Calculated properties

KBeBO₃ (C2/m) by r2SCAN+rVV10 → static dielectric constant 5
TlLu(SO₄)₂ (P3̄) by r2SCAN+rVV10 → static dielectric constant 10
Rb2CdCl2F2 (I4/mmm) by r2SCAN+rVV10 → static dielectric constant 6
LaCuZnP₂ (P3m1) by r2SCAN → static dielectric constant 26